[r2SCAN+U] K2NpCl6 (space group #12): calculated lowest direct bandgap = 2.45 eV, bandgap calculated with spin–orbit coupling (SOC) = 2.32 eV
[DFT-HSE06] C13H13NO3 (space group P21): calculated lowest direct bandgap = 4.19 eV, bandgap calculated with spin–orbit coupling (SOC) = 4.18 eV
[DFT-HSE06] MgGaIO6 (space group #163): calculated lowest direct bandgap = 4.43 eV, bandgap calculated with spin–orbit coupling (SOC) = 4.35 eV, calculated smallest same-k valence-to-conduction gap with SOC = 4.43 eV
[r2SCAN+rVV10] RbTbSeS (space group #160) (remark: 4f levels left out): calculated lowest direct bandgap = 2.99 eV
[DFT-r2SCAN] NaYRuH6 (space group F-43m): calculated lowest direct bandgap = 2.96 eV
[DFT-HSE06] RbIF2 (space group #166): calculated lowest direct bandgap = 3.53 eV, bandgap calculated with spin–orbit coupling (SOC) = 3.19 eV, calculated smallest same-k valence-to-conduction gap with SOC = 3.23 eV
[DFT-HSE06] Ca2GeS4 (space group Ama2): calculated lowest direct bandgap = 3.62 eV, bandgap calculated with spin–orbit coupling (SOC) = 3.62 eV
[DFT-HSE06] ordered Hf0.5Ti0.5O2 (space group #109): calculated lowest direct bandgap = 4.16 eV, bandgap calculated with spin–orbit coupling (SOC) = 3.96 eV, calculated smallest same-k valence-to-conduction gap with SOC = 4.16 eV [measured: Hf0.5Ti0.5O2 (orthorhombic, Pbcn): optical gap 3.42 eV (film, annealed, indirect allowed transition, XPS Hf:Ti 0.38:0.62, optical absorption)]